Simulation summary

With BEEF-vdW on rev-vdW-DF2 geometries, we obtain for an ordered monolayer of the carboxylic acid C13H26O2 (R-COOH → RCOO* + ½ H2, R = dodecyl) on clean NiAl(110) (remark: not checked against measurements; a small difference, which magnifies errors) a reaction energy per added molecule (on going from 3.46 to 4.33 per nm², negative if favourable) of -2.3 eV.
With BEEF-vdW on rev-vdW-DF2 geometries, we obtain for an ordered monolayer of the silanetriol C8H20O3Si (O-H* + R-Si(OH)3 → O-Si(OH)2R* + H2O, R = octyl) on hydroxylated rutile SnO2(110), with 4.7 terminal OH and 4.7 bridging OH per nm² (remark: not checked against measurements; sensitive to the slab's thickness; the silanes aren't cross-linked; a small difference, which magnifies errors) a reaction energy per added molecule (on going from 3.11 to 4.66 per nm², negative if favourable) of 0.5 eV.
With optB88-vdW on rev-vdW-DF2 geometries, we obtain for an ordered monolayer of the phosphonic acid C6H6F9O3P (R-PO(OH)2 → RPO3H* + H*, R = 1H,1H,2H,2H-perfluorohexyl, H* on a surface anion) on bare monoclinic HfO2(001) (remark: not checked against measurements; the surface may rebuild to a lower form; a small difference, which magnifies errors; at one density or more, protons moved, so the layer isn't quite the equation's product; at one density or more, includes a rearrangement of the surface) a reaction energy per added molecule (on going from 1.90 to 2.53 per nm², negative if favourable) of -3.1 eV and a reaction energy per added molecule (on going from 2.53 to 3.79 per nm², negative if favourable) of -3.8 eV.
With optB88-vdW on rev-vdW-DF2 geometries, we obtain for an ordered monolayer of the carboxylic acid C5H10O2 (R-COOH → RCOO* + H*, R = butyl, H* on a surface anion) on rutile TiO2, clean (110) surface (remark: not checked against measurements; sensitive to the slab's thickness; a small difference, which magnifies errors; at one density or more, not every molecule is bonded to the surface; at one density or more, protons moved, so the layer isn't quite the equation's product) a reaction energy per added molecule (on going from 3.49 to 5.23 per nm², negative if favourable) of -1.2 eV.
With rev-vdW-DF2, we obtain for an ordered monolayer of the phosphonic acid C4H11O3P (R-PO(OH)2 → RPO3H* + ½ H2, R = butyl) on bare CoSi2(111), ending in a Si-Co-Si trilayer (remark: not checked against measurements; a small difference, which magnifies errors; at one density or more, a packing that reacted further is lower, so the layer may not last; at one density or more, a proton has passed between the heads, so the equation gives their average form; at one density or more, includes a rearrangement of the surface) a reaction energy per added molecule (on going from 3.28 to 4.10 per nm², negative if favourable) of -2.4 eV.
With BEEF-vdW on rev-vdW-DF2 geometries, we obtain for an ordered monolayer of the phosphonic acid C8H19O3P (R-PO(OH)2 → RPO3H* + ½ H2, R = octyl) on clean ZrN(100) (remark: not checked against measurements; a small difference, which magnifies errors) a reaction energy per added molecule (on going from 3.18 to 3.82 per nm², negative if favourable) of -3.5 eV and a reaction energy per added molecule (on going from 3.82 to 4.77 per nm², negative if favourable) of -4.2 eV.
Calculations on an ordered monolayer of the sulfonic acid C6H6O3S (R-SO3H → RSO3* + H*, R = phenyl, H* on a surface anion) on bare tetragonal SrTiO3(001), SrO-ended with rev-vdW-DF2 (remark: not checked against measurements; a small difference, which magnifies errors) yield a reaction energy per added molecule (on going from 2.20 to 3.30 per nm², negative if favourable) of -2.9 eV.
Calculations on an ordered monolayer of the thiol C4H10S (R-SH → RS* + H*, R = butyl, H* on a surface anion) on clean RuO2(110) with rev-vdW-DF2 (remark: not checked against measurements; r2SCAN+rVV10's magnetism here may be an artefact; a small difference, which magnifies errors; at one density or more, without spin, though the layer may be magnetic) yield a reaction energy per added molecule (on going from 2.55 to 3.40 per nm², negative if favourable) of -1.5 eV and a reaction energy per added molecule (on going from 3.40 to 5.10 per nm², negative if favourable) of -1.7 eV.
Calculations on an ordered monolayer of the thiol C6H6S (R-SH → RS* + ½ H2, R = phenyl) on bare TiC(100) with optB88-vdW on rev-vdW-DF2 geometries (remark: not checked against measurements; a small difference, which magnifies errors) yield a reaction energy per added molecule (on going from 3.06 to 3.57 per nm², negative if favourable) of -1.0 eV and a reaction energy per added molecule (on going from 3.57 to 4.29 per nm², negative if favourable) of -0.5 eV.
With r²SCAN+rVV10 on rev-vdW-DF2 geometries, we obtain for an ordered monolayer of the alkene C20H40 (C-H* + R-CH=CH2 → C-CH2CH2R*, R = octadecyl) on diamond(111) fully terminated by H, one H per top-layer C atom (remark: not checked against measurements; a small difference, which magnifies errors) a reaction energy per added molecule (on going from 3.65 to 4.56 per nm², negative if favourable) of -2.8 eV and a reaction energy per added molecule (on going from 4.56 to 5.21 per nm², negative if favourable) of -1.6 eV.
Calculations on an ordered monolayer of the phosphonic acid C6H2F5O3P (R-PO(OH)2 → RPO3H* + ½ H2, R = pentafluorophenyl) on bare W(110) substrate with optB88-vdW on rev-vdW-DF2 geometries (remark: not checked against measurements; a small difference, which magnifies errors) yield a reaction energy per added molecule (on going from 2.83 to 3.54 per nm², negative if favourable) of -4.0 eV and a reaction energy per added molecule (on going from 3.54 to 4.04 per nm², negative if favourable) of -4.5 eV.
With rev-vdW-DF2, we obtain for an ordered monolayer of the phosphonic acid C8H19O3P (R-PO(OH)2 → RPO3* + H2, R = octyl) on bare Rh(111) substrate (remark: not checked against measurements; a small difference, which magnifies errors) a reaction energy per added molecule (on going from 3.22 to 4.02 per nm², negative if favourable) of -1.5 eV and a reaction energy per added molecule (on going from 4.02 to 4.60 per nm², negative if favourable) of -1.2 eV.
Calculations on an ordered monolayer of the carboxylic acid C12H24O2 (R-COOH → RCOO* + H*, R = undecyl, H* on a surface anion) on clean AlN(10-10) with rev-vdW-DF2 (remark: not checked against measurements; a small difference, which magnifies errors) yield a reaction energy per added molecule (on going from 2.59 to 3.24 per nm², negative if favourable) of -5.6 eV and a reaction energy per added molecule (on going from 3.24 to 4.32 per nm², negative if favourable) of -3.1 eV.
With r²SCAN+rVV10 on rev-vdW-DF2 geometries, we obtain for an ordered monolayer of the thiol C12H10S (R-SH → RS* + ½ H2, R = biphenyl-4-yl) on bare Ni(111) substrate (remark: not checked against measurements; a small difference, which magnifies errors) a reaction energy per added molecule (on going from 3.21 to 3.85 per nm², negative if favourable) of -2.3 eV and a reaction energy per added molecule (on going from 3.85 to 4.81 per nm², negative if favourable) of -2.7 eV.
With r²SCAN+rVV10 on rev-vdW-DF2 geometries, we obtain for an ordered monolayer of the aminosilane C12H29NSi (O-H* + R-SiMe2(NMe2) → O-SiMe2R* + HNMe2, R = octyl) on Si(111), with one OH on each top Si atom (remark: not checked against measurements; a small difference, which magnifies errors) a reaction energy per added molecule (on going from 2.23 to 2.61 per nm², negative if favourable) of -1.4 eV.
With optB88-vdW on rev-vdW-DF2 geometries, we obtain for an ordered monolayer of the phosphonic acid C6H2F5O3P (R-PO(OH)2 → RPO3H* + ½ H2, R = pentafluorophenyl) on bare Ru(0001) substrate (remark: not checked against measurements; a small difference, which magnifies errors) a reaction energy per added molecule (on going from 2.65 to 3.17 per nm², negative if favourable) of -3.9 eV and a reaction energy per added molecule (on going from 3.17 to 3.97 per nm², negative if favourable) of -3.3 eV.
With r²SCAN+rVV10 on rev-vdW-DF2 geometries, we obtain for an ordered monolayer of the sulfonic acid C6H6O3S (R-SO3H → RSO3* + H*, R = phenyl, H* on a surface anion) on bare MgO(100) (remark: not checked against measurements; a small difference, which magnifies errors) a reaction energy per added molecule (on going from 3.25 to 3.79 per nm², negative if favourable) of -3.0 eV and a reaction energy per added molecule (on going from 3.79 to 4.55 per nm², negative if favourable) of -1.3 eV.